Relaxed structures from a DFT study of interstitial O near the interface of amorphous HfO2 on amorphous InGa3Zn2O8

They can include metastable forms and reference structures, such as a clean host or a free molecule. Learned potentials proposed many of the starting structures, and made any amorphous part.

A periodic cell (Ga30Hf40In10O161Zn20, charge -1, net moment 1 μB), relaxed in r2SCAN:
261
Lattice="11 0 0 0 11 0 0 0 25.96" pbc="T T T"
O 6.301 8.356 0.009
Ga 0.895 4.82 0.158
O 1.806 1.35 0.406
Ga 1.803 9.347 0.541
O 4.512 5.734 0.736
O 4.373 10.976 0.651
O 0.587 7.979 0.762
O 10.276 5.796 0.936
O 3.46 8.459 0.909
Zn 4.737 1.898 0.999
In 9.635 2.332 0.974
O 7.642 9.91 1.394
O 1.835 5.449 1.681
O 7.195 5.837 1.698
Zn 7.201 0.805 1.773
Zn 7.095 7.929 1.78
In 9.759 9.817 1.797
O 0.974 10.36 1.912
O 6.221 2.627 2.143
Zn 5.693 4.572 2.065
Ga 4.502 9.765 2.083
Ga 1.573 1.259 2.242
Ga 0.495 6.738 2.239
O 0.579 2.88 2.34
O 9.083 7.748 2.33
O 3.312 2.065 2.384
In 3.462 6.765 2.433
O 9.299 0.842 2.461
O 8.94 3.67 2.521
Ga 8.918 5.557 2.491
Zn 2.666 3.856 2.69
O 5.219 8.065 2.873
O 5.769 0.023 3.058
O 1.689 7.823 3.143
O 4.258 4.931 3.394
O 3.299 10.177 3.425
O 10.608 5.726 3.535
Zn 7.559 2.883 3.588
Ga 1.47 9.623 3.718
Zn 4.142 0.966 3.82
Ga 0.159 3.979 3.803
O 10.313 9.624 3.986
O 1.195 0.709 4.101
O 8.192 6.003 4.269
In 10.095 0.783 4.469
O 1.893 4.213 4.54
In 9.087 7.904 4.469
Ga 6.795 10.582 4.5
Ga 5.445 7.834 4.712
O 7.12 8.815 4.707
O 3.452 6.884 4.896
O 8.049 0.913 4.96
O 10.247 2.93 5.017
O 6.635 3.511 5.111
Ga 3.439 5.035 5.159
O 3.71 1.889 5.386
Ga 7.23 5.159 5.537
O 1.622 9.298 5.591
O 5.895 6.39 5.72
O 5.903 0.183 6
In 1.902 1.178 6.056
Ga 2.762 8.015 6.146
Zn 5.074 2.909 6.194
O 4.587 8.663 6.35
O 9.751 7.87 6.443
O 10.819 0.305 6.56
Zn 0.011 9.303 6.676
Ga 7.469 1.088 6.769
Ga 10.461 3.382 6.779
O 4.06 4.52 6.843
Ga 4.755 10.349 7.131
O 1.06 2.628 7.315
O 10.547 5.123 7.297
O 7.948 5.171 7.266
Zn 5.675 7.202 7.413
O 3.037 10.947 7.419
O 6.325 2.3 7.58
O 9.103 2.301 7.561
Ga 9.131 6.593 7.614
O 2.044 7.423 7.732
O 8.321 10.739 7.804
Ga 9.938 0.619 8.209
O 7.417 7.628 8.233
Zn 0.937 5.868 8.283
O 5.78 10.375 8.643
In 7.709 3.586 8.668
O 0.399 9.797 8.664
Ga 4.21 4.65 8.779
O 4.559 6.637 8.888
Ga 7.459 9.399 8.869
Ga 2.203 10.296 8.928
Zn 1.778 2.645 9.018
O 3.778 2.851 9.148
Zn 5.473 1.521 9.183
O 10.211 6.886 9.204
Ga 2.865 7.367 9.466
O 6.023 4.603 9.579
O 2.381 5.448 9.603
O 3.472 9.15 9.616
O 1.958 0.76 9.968
O 9.922 0.993 10.04
Ga 10.728 8.676 10.02
O 7.194 2.025 10.079
O 8.959 9.309 10.142
In 6.336 6.623 10.195
O 8.878 4.146 10.434
O 6.446 8.811 10.497
O 1.341 7.823 10.606
Ga 9.568 5.857 10.672
Ga 4.892 9.881 10.682
O 4.849 0.706 10.792
O 1.145 3.129 10.756
Ga 8.321 0.912 11.019
Zn 0.504 0.444 11.148
In 3.313 1.989 11.213
O 8.16 6.837 11.19
Ga 1.853 4.789 11.424
Zn 7.216 3.453 11.531
O 3.555 4.02 11.686
O 10.991 5.32 11.679
Ga 7.971 8.782 11.704
O 5.079 6.692 11.867
O 0.102 9.607 11.863
In 10.27 3.142 12.017
O 7.712 10.66 12.218
O 4.56 9.389 12.407
O 8.342 2.095 12.498
Ga 4.734 5.07 12.53
Ga 1.147 8.042 12.499
O 10.964 1.29 12.81
O 2.125 6.322 12.822
O 2.787 0.925 12.918
O 6.244 4.132 12.951
Zn 5.706 8.055 13.211
O 1.287 3.716 13.316
O 10.596 7.409 13.396
O 7.612 8.219 13.395
Zn 10.378 10.412 13.472
Zn 3.479 10.228 13.64
O 9.707 4.208 13.793
Hf 0.256 5.524 13.866
Hf 7.411 0.798 14.091
Hf 1.542 1.93 14.107
O 2.118 8.626 14.058
O 4.316 5.247 14.377
Zn 8.919 7.419 14.566
O 5.718 2.025 14.691
Hf 3.185 6.926 14.719
O 8.937 10.683 14.738
Hf 5.775 4.023 15.029
O 4.918 7.951 14.979
O 0.562 10.854 15.05
O 8.444 2.139 15.332
O 6.135 10.617 15.27
O 1.663 5.667 15.362
O 2.997 2.426 15.494
O 3.322 10.575 15.529
O 7.36 5.073 15.552
O 10.079 5.962 15.601
O 0.332 2.273 15.72
Hf 9.162 4.079 15.805
Hf 9.938 0.873 16.11
Hf 4.609 1 16.121
Hf 1.569 9.477 16.146
O 7.941 7.878 16.183
Hf 6.162 8.874 16.453
O 2.679 7.674 16.602
O 10.987 8.135 16.689
O 5.422 3.946 17
Hf 1.822 3.029 17.144
O 10.967 4.157 17.067
Hf 0.697 6.239 17.084
O 5.461 7.2 17.549
O 10.125 10.404 17.494
O 5.958 1.21 17.609
O 8.441 4.3 17.691
Hf 6.855 5.661 17.786
Hf 9.137 8.511 17.759
O 3.508 1.908 17.882
O 9.5 1.855 17.878
O 4.941 9.729 17.933
O 7.498 9.717 17.913
O 2.176 10.096 17.872
O 2.193 4.87 18.008
Hf 3.655 8.118 18.45
O 1.038 1.786 18.497
O 8.225 6.87 18.695
Hf 5.293 2.86 18.791
Hf 10.048 3.671 18.896
O 10.736 5.812 18.891
O 1.635 7.562 19.006
Hf 10.06 0.434 19.253
Hf 2.692 0.514 19.298
Hf 6.418 10.953 19.254
O 6.064 4.809 19.386
O 10.117 8.477 19.562
O 3.825 6.503 19.692
O 6.931 2.116 19.787
Hf 1.77 5.667 19.927
O 4.646 0.939 19.975
O 3.257 9.453 20.095
O 0.782 10.816 20.135
O 8.367 10.83 20.148
O 8.83 4.537 20.235
O 0.726 3.933 20.266
O 4.209 3.465 20.412
O 9.856 2.108 20.452
Hf 9.454 6.503 20.451
Hf 0.927 8.822 20.574
O 2.384 1.668 21.027
O 6.158 9.754 20.956
Hf 4.739 5.337 21.172
Hf 7.618 3.262 21.296
O 0.389 6.807 21.279
O 8.086 7.702 21.341
Hf 0.569 2.304 21.495
O 2.64 5.603 21.75
Hf 4.384 9.052 21.859
Hf 8.185 9.653 21.863
Hf 4.191 2.01 21.985
O 6.637 4.905 21.963
O 5.316 7.18 22.03
O 10.285 9.548 21.965
O 2.281 8.444 22.157
O 9.134 5.662 22.448
O 6.207 2.138 22.475
O 4.187 10.955 22.489
O 4.253 3.995 22.87
Hf 7.256 6.67 22.943
O 0.581 0.871 23.025
O 8.643 2.822 22.976
O 0.384 3.463 23.09
Hf 1.611 6.781 23.086
O 7.29 8.682 23.533
O 8.679 10.799 23.558
O 3.156 1.721 23.899
Hf 9.638 4.379 23.915
O 0.248 8.21 23.95
Hf 10.709 10.254 23.885
O 4.332 8.941 24.006
Hf 7.055 2.148 24.389
O 3.108 6.385 24.393
O 0.306 5.768 24.5
O 5.81 5.947 24.471
Hf 3.883 10.887 24.534
O 6.024 0.279 24.584
Hf 1.201 2.103 24.62
O 8.506 6.4 24.713
Hf 4.122 4.478 24.752
O 1.933 10.139 24.869
O 8.092 3.787 25.203
Hf 7.464 9.969 25.187
Hf 4.644 7.461 25.334
O 5.394 2.982 25.385
O 2.32 3.851 25.359
Hf 10.165 7.34 25.388
O 10.776 0.813 25.517
O 10.743 3.427 25.57
O 9.511 9.31 25.572
Zn 7.188 5.383 25.803
O 8.019 1.16 25.927

A periodic cell (Ga30Hf40In10O161Zn20), relaxed in r2SCAN:
261
Lattice="11 0 0 0 11 0 0 0 25.96" pbc="T T T"
O 2.271 1.388 0.354
Ga 1.752 9.379 0.509
O 4.739 0.021 0.66
Zn 4.165 1.967 0.704
Ga 0.94 4.438 0.73
O 4.425 5.895 0.693
O 0.563 8 0.788
O 3.471 8.626 0.827
O 10.442 5.675 0.988
In 8.838 2.494 1.128
O 7.628 9.928 1.384
Zn 6.611 0.69 1.502
O 7.179 5.687 1.825
Zn 7.097 7.942 1.766
In 9.712 9.931 1.766
O 0.948 10.491 1.81
O 1.967 5.502 1.898
Ga 1.642 1.337 2.128
Ga 4.477 9.78 2.069
O 6.881 2.562 2.21
O 0.869 3.137 2.236
O 9.045 7.706 2.239
Ga 0.655 6.819 2.275
O 9.446 0.94 2.496
O 3.445 2.103 2.493
Ga 8.967 5.696 2.536
In 3.608 6.732 2.51
O 9.277 3.834 2.746
Zn 6.037 4.278 2.743
Zn 2.785 3.834 2.943
O 5.255 8.12 2.894
O 1.855 7.969 3.054
O 5.748 10.997 3.149
O 3.276 10.277 3.352
O 4.364 4.896 3.53
O 10.698 5.954 3.617
Ga 1.497 9.706 3.661
Ga 0.112 4.095 3.778
Zn 4.182 0.954 3.889
Zn 8.037 2.733 3.891
O 10.399 9.623 3.884
O 1.263 0.83 4.035
O 8.258 6.085 4.32
In 9.258 7.907 4.447
In 10.209 0.767 4.467
Ga 6.924 10.669 4.471
O 1.848 4.193 4.678
Ga 5.641 7.986 4.712
O 7.297 8.903 4.659
O 6.627 3.669 4.885
O 3.347 6.844 4.908
O 8.159 0.992 5.007
O 10.26 2.969 5.011
Ga 3.392 5.056 5.271
O 3.789 1.917 5.438
Ga 7.243 5.25 5.543
O 1.653 9.37 5.545
O 5.908 6.486 5.686
O 6.013 0.201 5.992
In 1.951 1.237 6.042
Zn 5.171 2.983 6.146
Ga 2.78 8.068 6.096
O 4.625 8.726 6.261
O 10.884 0.329 6.538
O 9.821 7.912 6.453
Zn 0.098 9.319 6.715
Ga 7.535 1.081 6.833
Ga 10.51 3.412 6.782
O 4.156 4.552 6.878
Ga 4.801 10.402 7.09
O 1.097 2.65 7.325
O 7.958 5.2 7.254
O 10.562 5.155 7.299
Zn 5.661 7.237 7.405
O 3.075 10.971 7.401
O 6.397 2.364 7.526
O 9.163 2.32 7.576
Ga 9.146 6.639 7.604
O 2.068 7.504 7.714
O 8.405 10.742 7.811
Ga 10.018 0.634 8.221
O 7.433 7.66 8.195
Zn 0.951 5.937 8.265
O 5.832 10.433 8.598
In 7.755 3.617 8.672
O 0.424 9.862 8.675
Ga 4.235 4.666 8.807
O 4.579 6.668 8.883
Ga 7.484 9.42 8.855
Ga 2.251 10.336 8.925
Zn 1.805 2.668 9.033
Zn 5.494 1.56 9.152
O 3.812 2.86 9.15
O 10.227 6.924 9.198
Ga 2.885 7.404 9.455
O 6.047 4.622 9.592
O 2.397 5.478 9.581
O 3.511 9.183 9.612
O 1.99 0.786 9.977
O 7.217 2.037 10.044
Ga 10.744 8.717 10.024
O 9.954 1.02 10.054
O 8.97 9.335 10.136
In 6.344 6.646 10.193
O 8.887 4.17 10.435
O 6.451 8.835 10.469
O 1.363 7.854 10.591
Ga 9.581 5.883 10.661
Ga 4.912 9.908 10.701
O 4.888 0.73 10.777
O 1.145 3.155 10.754
Ga 8.333 0.922 11.002
Zn 0.538 0.464 11.164
In 3.354 2.004 11.22
O 8.17 6.863 11.169
Ga 1.854 4.815 11.411
Zn 7.213 3.459 11.525
O 3.559 4.045 11.66
O 10.992 5.34 11.673
Ga 7.973 8.801 11.689
O 5.084 6.711 11.86
O 0.107 9.619 11.851
In 10.27 3.143 11.999
O 7.707 10.673 12.199
O 4.583 9.419 12.42
O 8.339 2.102 12.481
Ga 4.74 5.087 12.515
Ga 1.147 8.048 12.489
O 10.97 1.297 12.822
O 2.116 6.33 12.809
O 2.798 0.936 12.914
O 6.227 4.12 12.95
Zn 5.708 8.064 13.215
O 1.288 3.734 13.316
O 10.594 7.424 13.392
O 7.611 8.231 13.374
Zn 10.357 10.408 13.459
Zn 3.466 10.225 13.646
O 9.7 4.198 13.78
Hf 0.233 5.529 13.856
O 2.12 8.626 14.044
Hf 7.394 0.791 14.077
Hf 1.554 1.955 14.091
O 4.283 5.24 14.354
Zn 8.919 7.454 14.552
O 5.706 2.008 14.672
Hf 3.165 6.917 14.706
O 8.905 10.669 14.726
Hf 5.712 3.999 15.022
O 4.897 7.941 14.968
O 0.502 10.775 15.049
O 8.447 2.129 15.317
O 6.11 10.605 15.275
O 1.631 5.67 15.354
O 3.017 2.456 15.481
O 3.286 10.581 15.534
O 7.291 5.059 15.559
O 10.036 5.96 15.587
O 0.381 2.179 15.737
Hf 9.099 4.091 15.778
Hf 9.916 0.84 16.104
Hf 4.581 0.996 16.104
Hf 1.54 9.444 16.134
O 7.906 7.885 16.153
Hf 6.125 8.855 16.447
O 2.666 7.657 16.59
O 10.957 8.109 16.688
O 5.375 3.893 16.998
O 10.916 4.111 17.025
Hf 1.792 2.983 17.139
Hf 0.654 6.208 17.076
O 5.421 7.155 17.534
O 10.055 10.373 17.502
O 5.903 1.168 17.619
O 8.394 4.256 17.68
Hf 9.093 8.48 17.739
Hf 6.799 5.609 17.787
O 9.459 1.816 17.881
O 3.449 1.858 17.875
O 7.444 9.675 17.926
O 2.104 10.077 17.872
O 2.144 4.818 18.003
O 4.901 9.675 17.963
Hf 3.626 8.059 18.435
O 0.982 1.769 18.523
O 8.178 6.825 18.666
Hf 5.233 2.821 18.791
Hf 10.004 3.625 18.872
O 10.687 5.743 18.873
O 1.59 7.479 18.962
Hf 6.344 10.902 19.246
Hf 9.992 0.4 19.26
Hf 2.6 0.483 19.297
O 6.008 4.755 19.39
O 10.07 8.4 19.539
O 3.786 6.474 19.704
O 6.863 2.072 19.794
Hf 1.714 5.59 19.916
O 4.562 0.906 19.981
O 3.166 9.392 20.084
O 0.703 10.755 20.143
O 8.302 10.77 20.147
O 8.78 4.496 20.218
O 0.649 3.877 20.296
O 4.112 3.439 20.396
Hf 9.398 6.457 20.421
O 9.766 2.067 20.487
Hf 0.906 8.739 20.517
O 6.08 9.706 20.971
O 2.276 1.614 21.065
Hf 4.683 5.302 21.177
O 0.332 6.736 21.247
Hf 7.579 3.227 21.283
O 8.008 7.621 21.327
Hf 0.476 2.273 21.541
O 2.579 5.525 21.733
Hf 8.067 9.565 21.824
Hf 4.124 1.985 21.932
Hf 4.274 8.982 21.851
O 10.248 9.409 21.921
O 6.578 4.858 21.96
O 5.252 7.134 22.065
O 2.197 8.359 22.141
O 6.125 2.11 22.435
O 9.051 5.595 22.463
O 4.05 10.905 22.461
O 4.202 3.982 22.894
O 8.517 2.824 23.039
Hf 7.202 6.6 22.97
O 0.357 3.428 23.137
Hf 1.524 6.662 23.08
O 0.438 0.87 23.183
O 7.246 8.604 23.531
O 8.662 10.694 23.487
Hf 10.658 10.084 23.734
O 3.167 1.724 23.847
Hf 9.601 4.38 23.939
O 0.24 8.108 23.976
O 4.224 8.937 23.985
Hf 6.913 2.118 24.343
O 3.095 6.392 24.323
O 5.979 0.211 24.38
O 0.172 5.685 24.439
O 5.796 5.89 24.497
Hf 3.889 10.85 24.488
Hf 1.333 2.076 24.653
Hf 4.062 4.548 24.756
O 8.481 6.299 24.799
O 1.77 10.247 24.852
Hf 7.459 9.939 25.147
O 5.308 2.973 25.414
O 8.095 3.688 25.381
O 2.264 3.897 25.448
Hf 10.196 7.216 25.438
Hf 4.612 7.469 25.353
O 9.558 9.357 25.535
O 10.74 3.275 25.623
O 7.825 1.027 25.83
O 10.577 1.815 25.881
Zn 7.08 5.328 25.912
O 6.307 8.326 25.957

A periodic cell (Ga30Hf40In10O161Zn20), relaxed in r2SCAN:
261
Lattice="11 0 0 0 11 0 0 0 25.96" pbc="T T T"
O 6.308 8.363 0.006
Ga 0.896 4.821 0.165
O 1.336 1.284 0.384
Ga 1.807 9.333 0.548
O 4.282 10.987 0.646
O 4.516 5.735 0.736
O 0.599 7.964 0.764
O 10.272 5.788 0.94
O 3.462 8.453 0.91
Zn 4.755 1.881 0.985
In 9.605 2.443 1.031
O 7.663 9.924 1.371
O 1.833 5.441 1.684
O 7.181 5.855 1.708
Zn 7.237 0.816 1.754
Zn 7.083 7.946 1.791
In 9.762 9.831 1.82
O 0.985 10.336 1.942
O 6.21 2.61 2.141
Zn 5.705 4.569 2.081
Ga 4.479 9.765 2.083
Ga 0.497 6.729 2.248
Ga 1.478 1.252 2.306
O 3.207 2.027 2.265
O 9.073 7.757 2.331
O 0.528 2.9 2.355
In 3.464 6.752 2.447
O 9.303 0.869 2.472
Ga 8.897 5.593 2.524
O 8.883 3.708 2.562
Zn 2.658 3.839 2.685
O 5.211 8.07 2.873
O 5.749 0.032 3.013
O 1.692 7.816 3.143
O 4.247 4.903 3.385
O 3.293 10.176 3.441
O 10.596 5.739 3.546
Zn 7.537 2.849 3.629
Ga 1.471 9.606 3.738
Zn 4.099 0.985 3.767
Ga 0.147 3.999 3.835
O 10.293 9.638 3.991
O 1.167 0.712 4.127
O 8.176 6.036 4.286
In 10.064 0.786 4.507
O 1.888 4.206 4.529
In 9.068 7.933 4.487
Ga 6.75 10.61 4.482
Ga 5.439 7.85 4.716
O 7.102 8.848 4.693
O 8.004 0.951 4.944
O 3.441 6.87 4.886
O 10.23 2.939 5.03
O 6.596 3.54 5.106
Ga 3.435 5.022 5.16
O 3.683 1.937 5.319
Ga 7.215 5.174 5.546
O 1.607 9.281 5.595
O 5.883 6.407 5.722
O 5.862 0.205 5.982
In 1.899 1.219 6.063
Ga 2.749 7.996 6.142
Zn 5.054 2.905 6.192
O 4.567 8.666 6.34
O 9.735 7.888 6.454
O 10.81 0.316 6.565
Zn 0.009 9.307 6.698
Ga 7.439 1.087 6.772
Ga 10.438 3.395 6.795
O 4.045 4.517 6.844
Ga 4.735 10.35 7.124
O 1.048 2.652 7.321
O 10.534 5.14 7.292
O 7.937 5.177 7.269
Zn 5.658 7.209 7.418
O 3.024 10.973 7.409
O 6.306 2.307 7.576
O 9.085 2.307 7.565
Ga 9.118 6.604 7.619
O 2.029 7.423 7.73
O 8.31 10.744 7.786
Ga 9.921 0.628 8.212
O 7.404 7.634 8.231
Zn 0.922 5.871 8.29
O 5.777 10.387 8.62
In 7.69 3.593 8.672
O 0.39 9.81 8.666
Ga 4.196 4.654 8.784
O 4.545 6.642 8.888
Ga 7.446 9.405 8.861
Ga 2.194 10.313 8.923
Zn 1.763 2.655 9.027
O 3.766 2.853 9.145
Zn 5.462 1.519 9.181
O 10.2 6.895 9.209
Ga 2.852 7.376 9.462
O 6.008 4.61 9.582
O 2.368 5.452 9.603
O 3.467 9.161 9.593
O 1.948 0.769 9.972
O 9.911 1.003 10.042
Ga 10.716 8.687 10.021
O 7.178 2.033 10.08
O 8.944 9.324 10.133
In 6.327 6.63 10.192
O 8.865 4.154 10.437
O 6.429 8.821 10.489
O 1.337 7.835 10.602
Ga 9.556 5.865 10.676
Ga 4.873 9.879 10.686
O 4.841 0.701 10.787
O 1.133 3.136 10.765
Ga 8.306 0.918 11.014
Zn 0.493 0.454 11.152
In 3.314 1.994 11.209
O 8.15 6.85 11.189
Ga 1.847 4.8 11.422
Zn 7.214 3.461 11.538
O 3.549 4.026 11.68
O 10.981 5.325 11.68
Ga 7.956 8.794 11.696
O 5.077 6.694 11.866
O 0.089 9.613 11.854
In 10.266 3.142 12.013
O 7.693 10.67 12.214
O 4.531 9.377 12.404
O 8.343 2.098 12.496
Ga 4.731 5.072 12.522
Ga 1.143 8.052 12.494
O 10.976 1.298 12.826
O 2.115 6.332 12.815
O 2.808 0.942 12.927
O 6.235 4.128 12.961
Zn 5.697 8.057 13.205
O 1.291 3.732 13.327
O 10.591 7.421 13.394
O 7.601 8.235 13.39
Zn 10.371 10.409 13.468
Zn 3.47 10.232 13.643
O 9.708 4.206 13.793
Hf 0.249 5.533 13.86
Hf 7.412 0.806 14.084
Hf 1.564 1.951 14.103
O 2.112 8.631 14.057
O 4.298 5.251 14.367
Zn 8.921 7.452 14.55
O 5.727 2.027 14.696
Hf 3.18 6.934 14.708
O 8.923 10.68 14.734
Hf 5.739 4.022 15.031
O 4.917 7.955 14.978
O 0.534 10.807 15.046
O 8.466 2.145 15.325
O 6.126 10.62 15.272
O 1.657 5.681 15.353
O 3.032 2.456 15.496
O 3.306 10.59 15.534
O 7.326 5.079 15.56
O 10.066 5.97 15.596
O 0.401 2.206 15.757
Hf 9.126 4.102 15.786
Hf 9.941 0.862 16.1
Hf 4.609 1 16.117
Hf 1.565 9.472 16.147
O 7.942 7.886 16.174
Hf 6.163 8.877 16.439
O 2.687 7.677 16.599
O 10.986 8.127 16.697
O 5.413 3.944 17.012
O 10.955 4.139 17.039
Hf 0.685 6.227 17.068
Hf 1.829 3.011 17.151
O 5.462 7.199 17.548
O 10.119 10.398 17.495
O 5.958 1.208 17.615
O 8.428 4.291 17.691
Hf 6.845 5.656 17.787
Hf 9.136 8.506 17.751
O 9.507 1.845 17.874
O 3.502 1.889 17.889
O 4.941 9.725 17.936
O 7.497 9.713 17.913
O 2.158 10.098 17.886
O 2.184 4.856 18.002
Hf 3.668 8.106 18.434
O 1.038 1.797 18.552
O 8.227 6.864 18.688
Hf 5.294 2.854 18.79
Hf 10.036 3.666 18.871
O 10.737 5.798 18.882
O 1.644 7.546 18.994
Hf 10.062 0.428 19.246
Hf 6.418 10.946 19.242
Hf 2.686 0.506 19.306
O 6.057 4.804 19.393
O 10.127 8.469 19.558
O 3.831 6.491 19.686
O 6.928 2.111 19.796
Hf 1.778 5.656 19.912
O 4.644 0.931 19.987
O 3.254 9.438 20.097
O 8.371 10.819 20.146
O 8.831 4.535 20.23
O 0.774 10.813 20.162
O 0.717 3.932 20.271
O 4.204 3.449 20.415
Hf 9.463 6.499 20.435
O 9.829 2.107 20.451
Hf 0.953 8.801 20.54
O 6.163 9.748 20.96
O 2.382 1.642 21.073
Hf 4.749 5.325 21.159
Hf 7.642 3.248 21.294
O 0.404 6.8 21.265
O 8.086 7.696 21.332
Hf 0.563 2.306 21.453
O 2.652 5.584 21.739
Hf 8.164 9.639 21.846
Hf 4.385 9.038 21.852
Hf 4.217 2 21.974
O 6.645 4.889 21.966
O 5.323 7.171 22.022
O 10.299 9.513 21.965
O 2.285 8.434 22.158
O 9.142 5.666 22.44
O 6.229 2.121 22.491
O 4.201 10.948 22.496
O 4.257 3.972 22.878
Hf 7.258 6.661 22.93
O 8.662 2.831 22.996
O 0.504 0.909 23.081
O 0.424 3.492 23.062
Hf 1.626 6.758 23.07
O 7.29 8.677 23.53
O 8.707 10.777 23.545
Hf 10.72 10.184 23.813
O 3.154 1.707 23.946
Hf 9.632 4.402 23.921
O 0.266 8.178 23.943
O 4.329 8.92 24.002
Hf 7.078 2.158 24.402
O 3.121 6.368 24.388
Hf 1.237 2.198 24.521
O 0.319 5.764 24.51
O 5.821 5.942 24.472
Hf 3.898 10.852 24.528
O 6.044 0.279 24.637
O 8.521 6.401 24.707
Hf 4.147 4.48 24.753
O 1.925 10.158 24.884
O 8.101 3.805 25.225
Hf 7.494 9.961 25.176
Hf 4.652 7.45 25.346
O 5.414 2.985 25.388
O 2.34 3.83 25.39
Hf 10.178 7.339 25.398
O 10.744 3.426 25.544
O 9.573 9.35 25.555
O 0.004 0.867 25.82
Zn 7.198 5.406 25.816
O 8.111 1.177 25.905
